First-principles data

zircon-type hafnium(IV) silicate, H in an interstitial position (H_i) by PBE0 → (1+/1-) charge transition level above the VBM 5.14 eV
wurtzite aluminium nitride (P63mc), Ge–vacancy defect pair (Ge_Al–v_N) by DFT-HSE06 (remark: Ge_Al–v_N(-4) may not be converged; a lower state of Ge_Al–v_N(-3) may be missing) → (3-/4-) charge transition level above the VBM 5.40 eV, (3-/4-) charge transition level below the CBM 0.20 eV
LaSrSbTe (R3m), Sr-site Li (Li_Sr) by DFT-HSE06 → acceptor ionization energy (0/1-) 0.03 eV, (0/1-) charge transition level below the CBM 0.89 eV
ordered CdSe0.2S0.8 (R3m), S-site F (F_S), 3a site at (0, 0, 0.25) by DFT-HSE06 → (1+/0) charge transition level above the VBM 1.69 eV, donor ionization energy (1+/0) 0.03 eV
monoclinic hafnium(IV) oxide (P21/c), Ba–Ca defect pair (Ba_Hf–Ca_Hf) by DFT-HSE06 (remark: the host may rearrange around Ba_Hf–Ca_Hf(+1); a lower state of Ba_Hf–Ca_Hf(+1) may be missing; the host may rearrange around Ba_Hf–Ca_Hf(0)) → (1+/0) charge transition level above the VBM 0.84 eV, donor ionization energy (1+/0) 4.85 eV
ordered Mg0.25Zn0.75S (P-43m), Mg-site Li (Li_Mg) by DD-RSH-CAM → (1+/1-) charge transition level above the VBM 0.96 eV, (1+/1-) charge transition level below the CBM 3.41 eV
AlSr3As3 (Cmce), missing As atom (v_As), Wyckoff position 16g (0.16, 0.2, 0.62) by DFT-HSE06 (remark: further charges may be stable) → (3+/2+) charge transition level above the VBM 0.11 eV, (3+/2+) charge transition level below the CBM 1.47 eV, (2+/1+) charge transition level above the VBM 0.51 eV, (2+/1+) charge transition level below the CBM 1.08 eV
ordered Hf0.25Zr0.75O2 (I-42m), H in an interstitial position (H_i) by DFT-HSE06 → (1+/1-) charge transition level above the VBM 4.06 eV, (1+/1-) charge transition level below the CBM 1.78 eV
CuHoS2 (Pnma), Ho-site Zr (Zr_Ho) by DFT-HSE06 (remark: further charges may be stable; 4f levels left out) → (1+/0) charge transition level above the VBM 1.79 eV, donor ionization energy (1+/0) 0.84 eV, acceptor ionization energy (0/1-) 2.48 eV, (0/1-) charge transition level below the CBM 0.14 eV
Ge3O4 (P42/mbc), missing O atom (v_O), Wyckoff position 8g (0.33, 0.83, 0.25) by r2SCAN with HSE06 band edges (remark: further charges may be stable) → (1-/2-) charge transition level above the VBM 2.27 eV, (1-/2-) charge transition level below the CBM 0.91 eV
BaTeS3 (Pnma), missing S atom (v_S), 8d site (0.12, 0.51, 0.84) by DD-RSH-CAM (remark: further charges may be stable) → (2+/0) charge transition level above the VBM 1.16 eV, (2+/0) charge transition level below the CBM 1.97 eV
scandium orthovanadate (ScVO4) (Cmcm), native O interstitial (O_i) by DFT-HSE06 → (2+/1+) charge transition level above the VBM 0.39 eV, (2+/1+) charge transition level below the CBM 4.24 eV, (1+/0) charge transition level above the VBM 1.92 eV, donor ionization energy (1+/0) 2.71 eV, (0/2-) charge transition level above the VBM 3.11 eV, (0/2-) charge transition level below the CBM 1.52 eV